DFT results

compound  space group  system  functional  surface formation energy of the most favourable termination of the easiest face at the Ge-rich extreme [J/m^2]  WF of the most easily formed facet in its most stable termination at the germanium-rich chemical potential limit [eV]
orthorhombic NiGe  Pnma  rich: Ge  r²SCAN  1.14  4.43